HSE06 predicts that a neutral rhodium-on-vanadium antisite in V$_{2}$RhC in P6$_{3}$/mmc, #194 (32-atom cell) has a density of states within about 0.4 eV of the Fermi energy of 0.515 states/eV per atom.

PBEsol gives wurtz-stannite Ag$_{2}$CdSiS$_{4}$ a ΔH$_{f}$ of -0.48 eV per atom.

HSE06 gives BaCu$_{2}$Te$_{2}$ (010) in Pnma, #62 (4.4 Å film) a calculated E$_{g}$ (direct) of 2.127 eV.

r2SCAN gives Al$_{3}$As$_{2}$Sb (10$\bar{1}$0) in P6$_{3}$mc, #186 (10.7 Å film) a surface energy per unit area of 0.62 J/m^2.

r2SCAN predicts that molybdenum substituting for rhenium in ReO$_{2}$F$_{3}$ in P2$_{1}$/c, #14 (1 in 8) has a cell spin magnetic moment of 1 Bohr magnetons and a largest on-site spin moment of 0.760 Bohr magnetons.

r2SCAN+D3(BJ) gives Ti$_{2}$NAs (11$\bar{2}$0) in R3m, #160 (7.8 Å film) a surface energy per unit area of 2.30 J/m^2.

MACE-MPA-0 (machine-learned potential) predicts that a neutral Te vacancy (site 1 of 2) in Y8As3Te4S in R-3m (32-atom cell, from the pure elements) has an E$_{form}$ of 3.76 eV.

PBEsol gives Ca$_{2}$Pt$_{2}$In (010) in C2/c, #15 (11.3 Å film) a surface energy per unit area of 0.99 J/m^2.

r2SCAN gives a neutral Mn-on-Ca antisite in a sheet of Ca2MnBr6 (27-atom cell) an electron affinity of 3.66 eV.

PBEsol gives the (010) surface of Sr2ZnNAs in P21/m (8.0 Å film) a surface energy per unit area of 1.01 J/m^2.

PBEsol predicts that Ru$_{2}$RhPt (110) in P4mm, #99 (7.6 Å film) has a density of states within about 0.2 eV of the Fermi energy of 1.285 states/eV per atom.

r2SCAN predicts that Hf3Ir5B2 in P4/mbm has a density of states within about 0.4 eV of the Fermi energy of 0.271 states/eV per atom.

SCAN+rVV10 gives a neutral magnesium-on-silicon antisite in a sheet of MgSnSi$_{2}$O$_{6}$ (30-atom cell) a cell spin magnetic moment of 2 Bohr magnetons and a largest on-site spin moment of 0.184 Bohr magnetons.

HSE06 gives the (10-10) surface of WRh3 in P63/mmc (9.4 Å film) a work function Φ of 4.86 eV.

PBEsol gives Ca4GeTe5 in I4/mmm a volume of 30.2 Å^3/atom.

HISS gives a neutral hafnium-on-zirconium antisite (site 1 of 5) in HfZr$_{5}$NbN$_{7}$ in R3m, #160 (42-atom cell) a density of states within about 0.4 eV of the Fermi energy of 0.267 states/eV per atom.